First-principles data

When an O atom (bonded to 2 Ga and 1 Zn at 1.83 to 1.99 Å) in amorphous InGaZnO4 cooled from the melt at 3 K/ps (defect-free, quenched sample 3) is calculated with r²SCAN with semicore states (remark: such values missed their lab check; a learned potential made the glass), the quadrupole coupling C_Q of ¹⁷O is 3.92 MHz.